compound  symmetry  theory  net magnetization [μB per atom]
KMoOCl4  P21/c  r²SCAN+U+rVV10  0.00
tetragonal Al$_2$FeMgLa  P4/mmm, #123  r²SCAN  0.00
hexagonal Al$_3$CoY$_8$  P6$_3$mc, #186  r²SCAN  0.00
BaCuZn2F8  P-1  r²SCAN  0.08